First-principles data

ZnSiF6 (zinc fluorosilicate) [Fm-3m, No. 225] by DFT (LDA) → formation energy -3.06 eV per atom
SnPb2ZnSeTe3 [Pm, No. 6] by DFT (LDA) → formation energy -0.30 eV per atom
W2Mo2Ge3Si5 [P4mm, No. 99] by DFT-HSE06 → formation energy -0.29 eV per atom
Ge3Sn5 [R3m] by DFT (LDA) → formation energy 0.08 eV per atom
MgSc2O4 [Imma, No. 74] by vdW-DF-cx (remark: doubtful: it includes the strain energy of another functional's geometry) → formation energy -3.44 eV per atom
NiMo3Se8 [R-3, No. 148] by MACE-MPA-0 (machine-learned potential) → formation energy -0.23 eV per atom
Rb2HgTe [Fm-3m, No. 225] by rMS-RPBEl → formation energy -0.78 eV per atom
PtN2O2 [R-3m, No. 166] by r2SCAN+D3(BJ) → formation energy -0.33 eV per atom
pyrite-type nickel diphosphide by SCAN (remark: doubtful: it includes the strain energy of another functional's geometry) → formation energy -0.43 eV per atom; vs expt.: NiP2 (C2/c): formation enthalpy -30.9 kcal/mol (298 K)
SnSiGe5C [Pm, No. 6] by DFT-PBEsol → formation energy 0.32 eV per atom
LaTiPt2Zn [I-4m2, No. 119] by DFT (LDA) (remark: doubtful: it includes the strain energy of another functional's geometry) → formation energy -0.81 eV per atom
Hf3S2Se3Te [P3m1] by DFT-r2SCAN (remark: doubtful: it includes the strain energy of another functional's geometry) → formation energy -1.53 eV per atom
HfSnS3Te [P3m1] by HSE06+D3(BJ) → formation energy -1.06 eV per atom
ScZn2Al [P4/mmm, No. 123] by OFR2 → formation energy -0.34 eV per atom
V3InO6 [R3] by DFT-PBEsol → formation energy -2.07 eV per atom
Mg2RuGa3 [R-3m] by WC → formation energy -0.31 eV per atom
A15 Nb3Ga [Pm-3n] by AM05 → formation energy -0.21 eV per atom
InAl3N2P2 [Cm, No. 8] by r2SCAN+SOC (remark: doubtful: it includes the strain energy of another functional's geometry) → formation energy -0.58 eV per atom
CaGa6 [P4/mmm, No. 123] by optPBE-vdW → formation energy -0.25 eV per atom
CaTlN [P4/nmm, No. 129] by MS-B86bl → formation energy -0.28 eV per atom
BSF [P2_1/m, No. 11] by PET-MAD-S 1.6+D3(BJ) (machine-learned potential) → formation energy -1.62 eV per atom
MgSc3FeCo [I4/mmm, No. 139] by r2SCAN+rVV10 → formation energy -0.09 eV per atom
Mg2YLu2In [P3m1] by DFT-r2SCAN → formation energy -0.28 eV per atom
Au2In2S3Se [C2, No. 5] by r2SCAN+SOC → formation energy -0.44 eV per atom
CaSO2 [Aea2, No. 41] by DFT (LDA) → formation energy -2.11 eV per atom
NaIrSSe [R3m, No. 160] by DFT-PBEsol → formation energy -0.45 eV per atom
SnHf2SiO8 [Immm, No. 71] by TM → formation energy -2.88 eV per atom
NaBC [P-6m2] by RPA@r2SCAN (remark: doubtful: it includes the strain energy of another functional's geometry) → formation energy -0.14 eV per atom
Ra2ZnTeO6 [Fm-3m, No. 225] by DFT (LDA) → formation energy -2.22 eV per atom
BaN6 (barium azide) [Fddd, No. 70] by PBEsol+D3 → formation energy -0.49 eV per atom; vs expt.: BaN6 (monoclinic, P21/m): formation enthalpy -22.3 kJ/mol (298 K)
Rb2CuAuO4 [Amm2] by r2SCAN+D3(BJ) → formation energy -1.00 eV per atom
Ge6S5Se [P-3m1, No. 164] by WC (remark: doubtful: it includes the strain energy of another functional's geometry) → formation energy -0.29 eV per atom